According to ωB97M-V//ωB97X-D3(BJ), gaseous FeCl(CO)2 (name: dicarbonylchloroiron) (remark: not checked against measurements; spin-contaminated) has an anion vertical detachment energy of 2.38 eV.

According to scalar-relativistic MP2, an isolated pair of neutral B and Hf atoms (lowest electronic state found, classical scattering by the repulsive part of the potential, by centre-of-mass energy) (remark: not checked against measurements; less sure, as one determinant describes the pair poorly) has a momentum-transfer cross section (at 100 eV) of 2.47 Å², a momentum-transfer cross section (at 300 eV) of 1.45 Å², a momentum-transfer cross section (at 1000 eV) of 0.697 Å² and a momentum-transfer cross section (at 3000 eV) of 0.318 Å².

According to CCSD(T)//ωB97X-D3(BJ), the gas-phase dissociative ionization e⁻ + BH3(NCMe) → BH3⁺ + MeCN + 2 e⁻ (NCMe: acetonitrile) (remark: not checked against measurements) has a thermochemical threshold energy at 0 K of 12.77 eV.

At the DD-PBE0 on HSE06 geometries level, the (Al$_{Zn}$–V$_{In}$) defect complex in IGZO in P2/m, no. 10 (Ga and Zn ordered in rows, charge -1, spin 1/2, on the In site with 6 O at a mean 2.19 Å, about Cs symmetry, nucleus: Zn with 5 O at 1.96 to 2.22 Å, 2.02 Å from the atom with the most spin) shows a quadrupole coupling eQVzz/h of ⁶⁷Zn of -8.24 MHz and a net spin on the atom (in its Voronoi cell) of 0.006 electrons.

At the r2SCAN+rVV10 level, EtOH adsorbed on Si(100)-(2×1), with one Cl on each dimer atom (coverage 0.85 per nm², intact) (remark: not checked against measurements) shows an adsorption energy (negative if bound) of -0.25 eV.

According to DFT-r2SCAN, the Σ17 (223)/[1$\bar{1}$0] symmetric tilt GB in B1-HfN (remark: not checked against measurements; a lower structure may exist; the cut leaves faces that lie above the crystal's plain ones; may depend on the cell's size) has a work of separation of 3.75 J/m².

According to DFT-HSE06, the (Si$_{Hf}$–H$_{i}$) defect complex in monoclinic hafnia in P2$_1$/c, no. 14 (charge 0, spin 1/2, about C1 symmetry, nucleus: Hf with 7 O at 2.04 to 2.24 Å, 3.37 Å from the atom with the most spin) (remark: this charge is never the stable one; the isotropic part lacks core polarization) has a principal ¹⁷⁷Hf hyperfine value (smallest in size) of 10.6 MHz, a principal ¹⁷⁷Hf hyperfine value (middle in size) of 10.7 MHz and a principal ¹⁷⁷Hf hyperfine value (largest in size) of 13.3 MHz.

At the rev-vdW-DF2 level, an ordered monolayer of the phosphonic acid C12H11O3P (R-PO(OH)2 → RPO3H* + ½ H2, R = biphenyl-4-yl) on bare Mo(110) (4.09 molecules per nm², 2 per cell) (remark: not checked against measurements) shows a reaction energy per molecule (from the uncoated surface and the gas, negative if favourable) of -3.36 eV, a reaction energy per area (from the uncoated surface and the gas, negative if favourable) of -13.7 eV/nm² and a work function of the uncoated surface of 4.84 eV.

According to r2SCAN+rVV10//rev-vdW-DF2, CH$_2$C(CH)N* → CHC(CH)N* + H* on the Si-terminated CoSi$_2$(111) surface (remark: the same calculation in rev-vdW-DF2 missed its lab check) has an activation barrier from the adsorbed reactant of 0.95 eV.

At the LAK + Landauer transport level, titanium at the Σ5 [001](310) symmetrical tilt grain boundary in fcc iridium (substituting for Ir, 4.28 solute atoms per nm²) (remark: the same calculation in r2SCAN missed its lab check on pure metals' clean boundaries; may not be converged) shows a specific resistance added to the clean boundary's of 0.182 fΩ m², a specific resistance of 1.00 fΩ m², a mean electron reflection probability of 66.9 % and a Landauer conductance per area of 0.6677 ×10¹⁵ S/m².

According to DFT-r2SCAN, off-center F on Ni's site in NiSi in Pnma has a relaxation volume (192-site supercell) of 5.1 Å³, a distance from the defect atom to the nearest Si atom of 1.81 Å, a displacement of the F defect atom from the center of its site of 1.05 Å and a Bader charge of the F defect atom of -1.00 e.

According to DFT-r2SCAN, Sn on Al's site in wurtzite AlN in P63mc (net spin 1 μB at charge 0 and 0 μB at charge -1) (remark: one charge is never the lowest (negative U); such values missed their lab check) has an emission width at 0 K (hole capture at charge -1) of 0.50 eV.

At the DFT-r2SCAN level, Si-for-Ru substitution at the Σ5 (310)[001] symmetric tilt grain boundary in RuAl of CsCl type (one solute atom per 0.84 nm²) (remark: not checked against measurements) shows a segregation energy from a substitutional site in bulk RuAl (negative if bound) (most stable site) of -1.66 eV.

At the r2SCAN-D4//ωB97X-D3(BJ) level, dissociative electron capture by gaseous TiOI to give TiO⁻ and atomic iodine (remark: not checked against measurements) shows a thermochemical threshold energy at 0 K of 2.28 eV.

At the HSE06-D3(BJ)//r2SCAN+rVV10 with a CCSD(T) cluster correction level, the etch step (*O)3SiF + NH3(g) → (*O)2SiF(NH2) + *OH (NH3 breaking the Si-O back bond) on amorphous SiO2 with 4.1 OH per nm² (at the Si that starts bonded to F at 1.58, O at 1.60, O at 1.61 and O at 1.63 Å, whose 1.61 Å bond breaks, 1.45 nm² cell) (remark: r2SCAN+rVV10 missed its lab check on barriers; a higher saddle may lie on the way; one patch of a glass that a learned potential made; one site of one small amorphous model; the reference surface relaxed to a lower form; the surface is metastable, as it has a lower form) shows an activation barrier (from the adsorbed state) of 1.18 eV, a transition-state energy (relative to the separated reactants) of 0.52 eV and a reverse barrier of 1.14 eV.

According to DFT-r2SCAN, an O atom (bonded to 1 In and 3 Zn; 2.99 Å from the defect) at an O vacancy (charge 0; the missing O was bonded to 1 In, 1 Ga and 1 Zn; nearest metals Ga at 1.4 Å, Zn at 1.6 Å, In at 2.4 Å, Ga at 3.1 Å and In at 3.4 Å) in In-Ga-Zn oxide (amorphous, 1:3:2 metal atomic ratio) (remark: such values missed their lab check; a learned potential made the glass) has a quadrupole coupling C_Q of ¹⁷O of -1.92 MHz and a field-gradient asymmetry η of 0.82.